DFT results

Hf0.5Zr0.5O2:(La,Ta) in the polar Pca2₁ phase, on 6.25% and 6.25% of cation sites respectively, (001) film at 0% biaxial strain, one quasi-random Hf14Zr14La2Ta2O64 cell, uniform polarization reversal with the polar and spacer layers swapping roles | DFT-r2SCAN (remark: not checked against measurements) | energy of the polarization-reversed state with respect to the starting state, for a fixed dopant arrangement: -4.5 meV per formula unit | half the switched polarization along c: 49.2 μC/cm2
polar orthorhombic (Pca21) Hf0.5Zr0.5O2 with Ca on 3.12% of the cation sites and Ta on 6.25% of the cation sites, stress-free, one quasi-random Zr15Hf14Ta2CaO64 cell, uniform polarization reversal with the polar and spacer layers swapping roles | r2SCAN+rVV10 (remark: not checked against measurements) | energy of the polarization-reversed state with respect to the starting state, for a fixed dopant arrangement: 0.5 meV per formula unit | half the switched polarization along c: 54.0 μC/cm2
wurtzite Al0.67Sc0.33N with Ca on 4.17% of the cation sites and Ti on 4.17% of the cation sites, stress-free, one quasi-random Al28Sc16Ti2Ca2N48 cell, uniform polarization reversal through the layered hexagonal structure | DFT (LDA) (remark: not checked against measurements) | energy of the polarization-reversed state with respect to the starting state, for a fixed dopant arrangement: 14.0 meV per formula unit | half the switched polarization along c: 103.0 μC/cm2
Be-doped wurtzite ZnO with Be on 25% of cation sites, (0001) film at -3% biaxial strain, one quasi-random Zn36Be12O48 cell, uniform polarization reversal through the layered hexagonal structure | r2SCAN+rVV10 (remark: not checked against measurements) | energy of the polarization-reversed state with respect to the starting state, for a fixed dopant arrangement: -3.5 meV per formula unit | half the switched polarization along c: 104.5 μC/cm2
HfO2:(Ba,W) in the polar Pca2₁ phase, on 6.25% and 6.25% of cation sites respectively, stress-free, one quasi-random Hf28Ba2W2O64 cell, uniform polarization reversal with the polar and spacer layers swapping roles | DFT-PBEsol (remark: not checked against measurements) | energy of the polarization-reversed state with respect to the starting state, for a fixed dopant arrangement: -9.3 meV per formula unit | half the switched polarization along c: 51.4 μC/cm2
N,Cl-codoped polar orthorhombic ZrO2 (Pca2_1) with N on 1.56% and Cl on 1.56% of the anion sites, stress-free, Zr32O62NCl cell, uniform polarization reversal with the polar and spacer layers swapping roles | DFT-PBEsol (remark: not checked against measurements) | energy of the polarization-reversed state with respect to the starting state, for a fixed dopant arrangement: 36.5 meV per formula unit | half the switched polarization along c: 49.8 μC/cm2
polar orthorhombic (Pca21) HfO2 with La on 3.12% of the cation sites and P on 3.12% of the cation sites, stress-free, one quasi-random Hf30LaPO64 cell, uniform polarization reversal with the polar and spacer layers swapping roles | r2SCAN+rVV10 (remark: not checked against measurements) | energy of the polarization-reversed state with respect to the starting state, for a fixed dopant arrangement: 8.5 meV per formula unit | half the switched polarization along c: 46.5 μC/cm2
polar orthorhombic (Pca21) Hf0.5Zr0.5O2 with Sc on 3.12% of the cation sites and F on 1.56% of the anion sites, stress-free, one quasi-random Zr16Hf15ScO63F cell, uniform polarization reversal with the polar and spacer layers swapping roles | DFT-r2SCAN (remark: not checked against measurements) | energy of the polarization-reversed state with respect to the starting state, for a fixed dopant arrangement: 16.0 meV per formula unit | half the switched polarization along c: 50.9 μC/cm2
N,F-codoped polar orthorhombic Hf0.5Zr0.5O2 (Pca2_1) with N on 1.56% and F on 1.56% of the anion sites, stress-free, one quasi-random Hf16Zr16O62NF cell, uniform polarization reversal with the polar and spacer layers swapping roles | r2SCAN+rVV10 (remark: not checked against measurements) | energy of the polarization-reversed state with respect to the starting state, for a fixed dopant arrangement: 25.1 meV per formula unit | half the switched polarization along c: 52.7 μC/cm2
Hf0.5Zr0.5O2:(Al,W) in the polar Pca2₁ phase, on 6.25% and 3.12% of cation sites respectively, stress-free, one quasi-random Zr15Hf14Al2WO64 cell, uniform polarization reversal with the polar and spacer layers swapping roles | DFT (LDA) (remark: not checked against measurements) | energy of the polarization-reversed state with respect to the starting state, for a fixed dopant arrangement: 10.6 meV per formula unit | half the switched polarization along c: 51.4 μC/cm2